{"formula": "monoclinic VCsAs₂O₇", "sg": "C2", "case": "+4.5% biaxial strain in the (010) plane", "xc": "PBEsol+SOC", "largest local magnetic moment (spin contribution) [μ_B]": 1.798, "largest orbital moment magnitude on any atom [μ_B]": 0.060}
{"formula": "double perovskite CoFeLa₂O₆", "sg": "R3̄", "xc": "LDA+U", "largest local magnetic moment (spin contribution) [μ_B]": 4.071}